DFT results

1. indium bismuthide [P4/nmm], Sn-on-Bi substitution, 25% Sn doping: AM05 electronic density of states near the Fermi level (within about 0.4 eV) 0.446 states/eV per atom
2. Mo₂Ta₃W (010) [Amm2], 6.4-Å-thick slab: PET-OMAD-S (machine-learned potential) surface energy σ 3.5 J m⁻²